Computed values

[r2SCAN] Pd4 Se1 (space group P-42₁c): mean density of states in a window of roughly ±0.4 eV centred on EF = 0.532 states/eV per atom
[LDA] D022 VAl₃, Sc_Al (site 1 of 2), on 1 of 27 sublattice sites (remark: doubtful: the average over energy may be far from the value at the Fermi level itself, and can even change the other way): mean density of states in a window of roughly ±0.4 eV centred on EF = 0.382 states/eV per atom
[PBEsol] Co3 Ir1 Ru3 (space group P3m1), Ni_Co (site 1 of 6), dopant: Ni, 5.56%: mean density of states in a window of roughly ±0.4 eV centred on EF = 1.068 states/eV per atom, near-EF spin polarization = -11.18 %, net μ_spin per cell = 25.26 Bohr magnetons, maximum spin magnetic moment on a single atom = 1.733 Bohr magnetons
[r2SCAN+D3(BJ)] Sn3 Yb5 (space group I4/mcm), v_Sn (q = 0) (10-fold site), calculated in a cell of 32 atoms (remark: doubtful): mean density of states in a window of roughly ±0.4 eV centred on EF = 9.167 states/eV per atom
[r2SCAN] Nb2W4C3N3 (space group P3m1), Ta substituting for Nb (next to 6 C), 16.7% Ta: mean density of states in a window of roughly ±0.4 eV centred on EF = 0.247 states/eV per atom
[HSEsol] Co1 Mn1 Ni8 Pd2 (space group P-1): mean density of states in a window of roughly ±0.4 eV centred on EF = 0.257 states/eV per atom, near-EF spin polarization = -19.63 %, maximum spin magnetic moment on a single atom = 3.951 Bohr magnetons
[LDA] O1 Pb2 Ti6 (space group P-3m1), In_Pb, on 1 of 6 sublattice sites: mean density of states in a window of roughly ±0.4 eV centred on EF = 1.073 states/eV per atom
[HSE06] Hf2RhNiCu2Al2 (space group P-4m2): mean density of states in a window of roughly ±0.4 eV centred on EF = 0.404 states/eV per atom
[PBEsol] Al1 Ba3 Fe2 O9 (space group P-3m1), Sr_Ba (site 2 of 2), on 1 of 9 sublattice sites: mean density of states in a window of roughly ±0.4 eV centred on EF = 0.269 states/eV per atom, near-EF spin polarization = 6.01 %, net μ_spin per cell = 20.59 Bohr magnetons, maximum spin magnetic moment on a single atom = 2.681 Bohr magnetons
[r2SCAN+rVV10] Hf1 N4 Ti1 Zr2 (space group P3m1): mean density of states in a window of roughly ±0.4 eV centred on EF = 0.278 states/eV per atom
[mTASK] Ag2 Cu1 (space group P3m1): mean density of states in a window of roughly ±0.4 eV centred on EF = 0.241 states/eV per atom
[HSE06] Mo1 S2 Se2 Sn1 (space group P1), Sb_S (site 1 of 4), on 1 of 12 sublattice sites: mean density of states in a window of roughly ±0.4 eV centred on EF = 0.189 states/eV per atom
[HSE06] TiTa2VSi8 (space group C2), neutral Ta vacancy, 36-atom cell: mean density of states in a window of roughly ±0.4 eV centred on EF = 0.288 states/eV per atom
[rMS-RPBEl] Zr5Sn3Si (space group P63/mcm), neutral Si-on-Sn antisite, 36-atom cell: mean density of states in a window of roughly ±0.4 eV centred on EF = 0.578 states/eV per atom
[BEEF-vdW] Mo1 N1 (space group P6₃/mmc), Fe_Mo (site 2 of 2), on 1 of 16 sublattice sites: mean density of states in a window of roughly ±0.4 eV centred on EF = 0.437 states/eV per atom, near-EF spin polarization = -0.37 %, net μ_spin per cell = 3.718 Bohr magnetons, maximum spin magnetic moment on a single atom = 3.090 Bohr magnetons
[HSE06] Al1 La1 Pt1 Si2 (space group I4mm), v_La (q = 0), calculated in a cell of 45 atoms: mean density of states in a window of roughly ±0.4 eV centred on EF = 0.267 states/eV per atom
[r2SCAN] C2 Co1 La1 (space group Amm2), Ni_Co, on 1 of 8 sublattice sites: mean density of states in a window of roughly ±0.4 eV centred on EF = 0.352 states/eV per atom
[r2SCAN+rVV10] ZrWMo2S8 (space group P3m1): mean density of states in a window of roughly ±0.4 eV centred on EF = 0.135 states/eV per atom
[SCAN+rVV10] C4 Nb3 Ta3 W2 (space group P3m1): mean density of states in a window of roughly ±0.4 eV centred on EF = 0.352 states/eV per atom
[r2SCAN+D3(BJ)] SrIrZnO5 (space group C2/c): mean density of states in a window of roughly ±0.4 eV centred on EF = 0.219 states/eV per atom, near-EF spin polarization = 29.40 %, maximum spin magnetic moment on a single atom = 1.265 Bohr magnetons
[HISS] Pd5 Te1 (space group Cmmm): mean density of states in a window of roughly ±0.4 eV centred on EF = 0.417 states/eV per atom
[r2SCAN+SOC] Bi4 S1 Y5 (space group I4/m): mean density of states in a window of roughly ±0.4 eV centred on EF = 0.276 states/eV per atom
[r2SCAN] Ba2TiTaO6 (space group Fm-3m), neutral Ta-on-Ti antisite, 40-atom cell (remark: doubtful): mean density of states in a window of roughly ±0.4 eV centred on EF = 0.238 states/eV per atom
[HISS] Nb3 S4 (space group P6₃/m): mean density of states in a window of roughly ±0.4 eV centred on EF = 0.272 states/eV per atom
[WC] InAl5P3As3 (space group P3m1), Sn substituting for Al (site 4 of 5), 20% Sn: mean density of states in a window of roughly ±0.4 eV centred on EF = 0.304 states/eV per atom
[PBEsol] Ge1 Se1 Sn2 Te3 (space group Cm): mean density of states in a window of roughly ±0.4 eV centred on EF = 0.383 states/eV per atom, Hill-averaged shear modulus GH = 14.71 GPa, Young's modulus (Voigt–Reuss–Hill average) = 38.73 GPa, highest phonon frequency at q = 0 for the cell used in the calculation = 184.0 cm⁻¹, formation energy referenced to the C2/m phases of Sn₂GeTe₄ and Sn₂GeSe₄ = 0.158 meV/atom, ν (Hill average) = 0.317
[HSEsol] B1 C1 Li1 (space group P-6m2): mean density of states in a window of roughly ±0.4 eV centred on EF = 0.029 states/eV per atom, Hill-averaged shear modulus GH = 126.6 GPa, Young's modulus (Voigt–Reuss–Hill average) = 301.4 GPa, elastic stiffness constant C11 = 687.6 GPa, elastic stiffness constant C12 = 104.7 GPa, elastic stiffness constant C13 = -14.25 GPa
[r2SCAN] Ga12 Hf12 Ni1 Pd11 (space group P3): mean density of states in a window of roughly ±0.4 eV centred on EF = 0.368 states/eV per atom
[r2SCAN] Mn1 Ni1 Zn6 (space group P4/mmm), v_Zn (q = 0) (site 1 of 2), calculated in a cell of 32 atoms: mean density of states in a window of roughly ±0.4 eV centred on EF = 0.357 states/eV per atom, near-EF spin polarization = -12.55 %, net μ_spin per cell = 13.99 Bohr magnetons, maximum spin magnetic moment on a single atom = 3.767 Bohr magnetons
[TM] Hf2TaGe2 (space group P4/mbm): mean density of states in a window of roughly ±0.4 eV centred on EF = 0.432 states/eV per atom
[r2SCAN+D3(BJ)] Se3 Te1 Ti1 Zr1 (space group Pm), Sb_Te (next to 2 Ti and 1 Zr), on 1 of 4 sublattice sites: mean density of states in a window of roughly ±0.4 eV centred on EF = 0.308 states/eV per atom
[PBEsol] Ag3 Ge1 Pd12 (space group P4/mmm): mean density of states in a window of roughly ±0.4 eV centred on EF = 0.910 states/eV per atom